Simulation summary

In$_2$PAs [P3m1, no. 156] | GFN1-xTB (tight binding) | elastic constant C44: 14.98 GPa | Poisson's ratio (Hill average): 0.354 | Vickers hardness (empirical estimate): 2.954 GPa | longitudinal speed of sound in a polycrystal: 4.117 km/s | transverse speed of sound in a polycrystal: 1.956 km/s | elastic Debye temperature: 217.7 K
La [I4/mmm, no. 139] | r²SCAN+rVV10 (remark: doubtful: the cell is unstable against strain in DFT) | elastic constant C11: 17.17 GPa | elastic constant C12: 50.00 GPa | elastic constant C13: 16.15 GPa | elastic constant C33: 27.80 GPa | elastic constant C44: 10.64 GPa
rutile SnO$_2$, +0.75% shear deformation between [110] and [001] | evGW@r²SCAN | computed band gap: 3.62 eV; vs experiment: unstrained SnO2 (rutile, P42/mnm): band gap = 3.5 eV
La$_3$CuZrS$_7$ [P6$_3$, no. 173], +2.4% isotropic strain within the (10$\bar{1}$0) plane | PBEsol | hole mass (harmonic mean over directions): 1.241 m_e | energy relative to the unstrained cell: 5.566 meV/atom | mean in-plane stress, positive in tension: 1.464 GPa
MgZr3C2 [P63/mmc] | rSCAN (remark: doubtful: it includes the strain energy of another functional's geometry) | energy of formation: -0.77 eV/atom
MgZn$_3$O$_4$ [Pm, no. 6], +0.75% uniaxial strain parallel to [001] | PET-OMat-S (machine-learned potential) | volume: 12.4 Å³/atom
V$_4$Co$_5$Sb$_5$ [I$\bar{4}$, no. 82], +1% isotropic strain within the (100) plane | PBEsol (remark: doubtful) | hole mass (harmonic mean over directions): 1.639 m_e
NbV$_3$CN$_3$ [P3m1, no. 156], using the NbMo$_3$CN$_3$ cell parameters | r²SCAN | mean distance to the nearest neighbour: 2.165 Å | mean distance from the V site to its 6 nearest neighbours: 2.160 Å
Zr2Mn [I4/mmm] | OFR2 | density of states within about 0.2 eV of the Fermi level: 1.204 states/eV per atom | mean Fermi velocity: 2.681 10⁵ m/s
LaAlSi$_2$ [P$\bar{3}$m1, no. 164] | r²SCAN | energy of formation: -0.56 eV/atom
Ta7Ru [I4/mmm] | r²SCAN-L | energy of formation: -0.13 eV/atom
C$_{20}$H$_{17}$ClN$_2$O$_4$ [P1, no. 1], at 2 GPa | SCAN (remark: doubtful) | hole mass (harmonic mean over directions): 2.988 m_e